Computed values

compound; space group; system; theory; remark; result
monoclinic Ga2O3; -; O vacancy (V_O), at the O site with 4 Ga neighbors (average distance 2.01 Å), spin moment 0 μB in the +2 charge state and 1 μB in the +1 charge state, with the +1 charge state in a metastable structure; DD-r2SCAN; "one charge is never the lowest (negative U); such values missed their lab check"; "energy released on relaxing charge state +2 from the equilibrium geometry of charge state +1 to its own 1.22 eV; Huang–Rhys factor in charge state +2, starting from the geometry of charge state +1 35; accepting-mode phonon energy ħΩ for charge state +2, along the +2/+1 configuration coordinate 30 meV; accepting-mode phonon energy ħΩ for charge state +1, along the +2/+1 configuration coordinate 26 meV"
monoclinic ZrO2; P21/c; Ru on Zr's site, net spin 1 μB at charge -3 and 0 μB at charge -4, in a metastable form at charge -3; r2SCAN meta-GGA; "one charge is never the lowest (negative U); a lower electronic state was found; such values missed their lab check"; "energy released on relaxing charge state -3 from the equilibrium geometry of charge state -4 to its own 1.45 eV; energy released on relaxing charge state -4 from the equilibrium geometry of charge state -3 to its own 1.34 eV"
c-Si; -; substitutional Nb atom (Nb_Si), spin-polarized, total moment 0 μB at charge state +1 and 1 μB at charge state 0; r2SCAN meta-GGA; such values missed their lab check; "energy released on relaxing charge state +1 from the equilibrium geometry of charge state 0 to its own 0.31 eV; energy released on relaxing charge state 0 from the equilibrium geometry of charge state +1 to its own 0.28 eV"
monoclinic HfO4Zr; Pc, monoclinic; Ga dopant on a Hf site (Ga_Hf), spin-polarized, total moment 2 μB at charge state +1 and 1 μB at charge state 0, not the lowest-energy structure but a metastable one at charge state +1; HSE06 hybrid DFT; "the same atoms are lower as another defect; from an extrapolated curve; such values missed their lab check"; "energy released on relaxing charge state +1 from the equilibrium geometry of charge state 0 to its own 0.95 eV; Huang–Rhys factor in charge state +1, starting from the geometry of charge state 0 29"
corundum (Al2O3); -; Al vacancy (V_Al), spin-polarized, total moment 2 μB at charge state +1 and 3 μB at charge state 0, not the lowest-energy structure but a metastable one at charge state 0; DD-r2SCAN; such values missed their lab check; "energy released on relaxing charge state +1 from the equilibrium geometry of charge state 0 to its own 1.28 eV; energy released on relaxing charge state 0 from the equilibrium geometry of charge state +1 to its own 5.51 eV"
4H-CSi; P63mc, hexagonal; interstitial Ir (Ir_i), spin-polarized, total moment 1 μB at charge state +2 and 0 μB at charge state +1, not the lowest-energy structure but a metastable one at charge state +1; HSE06 hybrid DFT; "one charge is never the lowest (negative U); a lower electronic state was found; such values missed their lab check"; "energy released on relaxing charge state +2 from the equilibrium geometry of charge state +1 to its own 0.74 eV; Huang–Rhys factor in charge state +2, starting from the geometry of charge state +1 30; accepting-mode phonon energy ħΩ for charge state +2, along the +2/+1 configuration coordinate 22 meV; energy released on relaxing charge state +1 from the equilibrium geometry of charge state +2 to its own 0.67 eV; Huang–Rhys factor in charge state +1, starting from the geometry of charge state +2 24; accepting-mode phonon energy ħΩ for charge state +1, along the +2/+1 configuration coordinate 25 meV"
monoclinic HfO2; P21/c, monoclinic; Na dopant on a Hf site (Na_Hf), spin-polarized, total moment 1 μB at charge state 0 and 0 μB at charge state -1, not the lowest-energy structure but a metastable one at charge state 0; DD-r2SCAN; "from an extrapolated curve; such values missed their lab check"; "energy released on relaxing charge state 0 from the equilibrium geometry of charge state -1 to its own 1.43 eV; Huang–Rhys factor in charge state 0, starting from the geometry of charge state -1 42"
beta-N4Si3; -; Si vacancy (V_Si), spin-polarized, total moment 1 μB at charge state -3 and 0 μB at charge state -4; HISS; "an unsure charge correction; such values missed their lab check"; "energy released on relaxing charge state -3 from the equilibrium geometry of charge state -4 to its own 0.90 eV; Huang–Rhys factor in charge state -3, starting from the geometry of charge state -4 13; accepting-mode phonon energy ħΩ for charge state -3, along the -3/-4 configuration coordinate 64 meV; energy released on relaxing charge state -4 from the equilibrium geometry of charge state -3 to its own 0.97 eV; Huang–Rhys factor in charge state -4, starting from the geometry of charge state -3 13; accepting-mode phonon energy ħΩ for charge state -4, along the -3/-4 configuration coordinate 69 meV"
diamond-cubic Ge; Fd-3m, cubic; Sn–H complex (Sn_Ge–H_i), spin-polarized, total moment 1 μB at charge state 0 and 0 μB at charge state -1; HISS; "one charge is never the lowest (negative U); such values missed their lab check"; "energy released on relaxing charge state 0 from the equilibrium geometry of charge state -1 to its own 0.12 eV; Huang–Rhys factor in charge state 0, starting from the geometry of charge state -1 9.1; accepting-mode phonon energy ħΩ for charge state 0, along the 0/-1 configuration coordinate 13 meV; energy released on relaxing charge state -1 from the equilibrium geometry of charge state 0 to its own 0.13 eV; Huang–Rhys factor in charge state -1, starting from the geometry of charge state 0 9.6; accepting-mode phonon energy ħΩ for charge state -1, along the 0/-1 configuration coordinate 14 meV"
hexagonal GaN; -; interstitial Ir (Ir_i), spin-polarized, total moment 0 μB at charge state +1 and 1 μB at charge state 0; HISS; "a lower electronic state was found; such values missed their lab check"; "energy released on relaxing charge state +1 from the equilibrium geometry of charge state 0 to its own 1.47 eV; Huang–Rhys factor in charge state +1, starting from the geometry of charge state 0 74; accepting-mode phonon energy ħΩ for charge state +1, along the +1/0 configuration coordinate 18 meV; energy released on relaxing charge state 0 from the equilibrium geometry of charge state +1 to its own 0.96 eV; Huang–Rhys factor in charge state 0, starting from the geometry of charge state +1 45; accepting-mode phonon energy ħΩ for charge state 0, along the +1/0 configuration coordinate 19 meV"
low quartz (O2Si); -; Sc dopant on a Si site (Sc_Si), spin-polarized, total moment 1 μB at charge state 0 and 0 μB at charge state -1; HISS; such values missed their lab check; "energy released on relaxing charge state 0 from the equilibrium geometry of charge state -1 to its own 1.34 eV; Huang–Rhys factor in charge state 0, starting from the geometry of charge state -1 33; accepting-mode phonon energy ħΩ for charge state 0, along the 0/-1 configuration coordinate 33 meV; energy released on relaxing charge state -1 from the equilibrium geometry of charge state 0 to its own 1.74 eV; Huang–Rhys factor in charge state -1, starting from the geometry of charge state 0 35; accepting-mode phonon energy ħΩ for charge state -1, along the 0/-1 configuration coordinate 43 meV"
wurtzite AlN; -; N vacancy (V_N), spin-polarized, total moment 0 μB at charge state -1 and 1 μB at charge state -2; HISS; "the spin is unsure; a lower electronic state was found; such values missed their lab check"; "energy released on relaxing charge state -1 from the equilibrium geometry of charge state -2 to its own 1.09 eV; Huang–Rhys factor in charge state -1, starting from the geometry of charge state -2 27; accepting-mode phonon energy ħΩ for charge state -1, along the -1/-2 configuration coordinate 36 meV; energy released on relaxing charge state -2 from the equilibrium geometry of charge state -1 to its own 1.00 eV; Huang–Rhys factor in charge state -2, starting from the geometry of charge state -1 25; accepting-mode phonon energy ħΩ for charge state -2, along the -1/-2 configuration coordinate 35 meV"
monoclinic GaInO4Zn; P2/m, monoclinic; vacancy–H complex (V_O–H_i), with an ordered cation distribution, O site with local environment 1 Ga + 3 In, mean neighbour distance 2.15 Å, net spin moment 0 μB when the charge is +3 and 1 μB when it is +2, in a metastable geometry when it is +2; r2SCAN meta-GGA; "one charge is never the lowest (negative U); the pair isn't bound at some charges; from an extrapolated curve; such values missed their lab check"; "energy released on relaxing charge state +2 from the equilibrium geometry of charge state +3 to its own 0.58 eV; Huang–Rhys factor in charge state +2, starting from the geometry of charge state +3 23"
zinc-blende SiGe; F-43m; Cd on Si's site, an ordered alloy, net spin 1 μB at charge -1 and 0 μB at charge -2; HSE06 hybrid DFT; such values missed their lab check; "energy released on relaxing charge state -1 from the equilibrium geometry of charge state -2 to its own 0.09 eV; Huang–Rhys factor in charge state -1, starting from the geometry of charge state -2 5.2; accepting-mode phonon energy ħΩ for charge state -1, along the -1/-2 configuration coordinate 18 meV; energy released on relaxing charge state -2 from the equilibrium geometry of charge state -1 to its own 0.14 eV; Huang–Rhys factor in charge state -2, starting from the geometry of charge state -1 7.1; accepting-mode phonon energy ħΩ for charge state -2, along the -1/-2 configuration coordinate 20 meV"
wurtzite OZn; -; oxygen divacancy (V_O–V_O), spin-polarized, total moment 1 μB at charge state +3 and 0 μB at charge state +2; r2SCAN meta-GGA; "one charge is never the lowest (negative U); the pair isn't bound at some charges; one charge would lose its carrier to a band; from an extrapolated curve; such values missed their lab check"; "energy released on relaxing charge state +3 from the equilibrium geometry of charge state +2 to its own 0.67 eV; Huang–Rhys factor in charge state +3, starting from the geometry of charge state +2 46"
cubic C; Fd-3m, cubic; substitutional Mo atom (Mo_C), spin-polarized, total moment 1 μB at charge state +1 and 2 μB at charge state 0; HSE06 hybrid DFT; such values missed their lab check; "energy released on relaxing charge state +1 from the equilibrium geometry of charge state 0 to its own 0.08 eV; Huang–Rhys factor in charge state +1, starting from the geometry of charge state 0 1.3; accepting-mode phonon energy ħΩ for charge state +1, along the +1/0 configuration coordinate 61 meV; energy released on relaxing charge state 0 from the equilibrium geometry of charge state +1 to its own 0.12 eV; Huang–Rhys factor in charge state 0, starting from the geometry of charge state +1 1.6; accepting-mode phonon energy ħΩ for charge state 0, along the +1/0 configuration coordinate 76 meV"
sinoite (N2OSi2); -; Zn dopant on a Si site (Zn_Si), spin-polarized, total moment 1 μB at charge state -1 and 0 μB at charge state -2; r2SCAN meta-GGA; such values missed their lab check; "energy released on relaxing charge state -1 from the equilibrium geometry of charge state -2 to its own 0.48 eV; Huang–Rhys factor in charge state -1, starting from the geometry of charge state -2 6.6; accepting-mode phonon energy ħΩ for charge state -1, along the -1/-2 configuration coordinate 50 meV; energy released on relaxing charge state -2 from the equilibrium geometry of charge state -1 to its own 0.56 eV; Huang–Rhys factor in charge state -2, starting from the geometry of charge state -1 7.4; accepting-mode phonon energy ħΩ for charge state -2, along the -1/-2 configuration coordinate 56 meV"
zinc-blende GaP; F-43m; Tc on Ga's site, net spin 0 μB at charge 0 and 1 μB at charge -1; HSE06 hybrid DFT; such values missed their lab check; "energy released on relaxing charge state 0 from the equilibrium geometry of charge state -1 to its own 0.19 eV; Huang–Rhys factor in charge state 0, starting from the geometry of charge state -1 9.3; accepting-mode phonon energy ħΩ for charge state 0, along the 0/-1 configuration coordinate 18 meV; energy released on relaxing charge state -1 from the equilibrium geometry of charge state 0 to its own 0.18 eV; Huang–Rhys factor in charge state -1, starting from the geometry of charge state 0 9.1; accepting-mode phonon energy ħΩ for charge state -1, along the 0/-1 configuration coordinate 18 meV"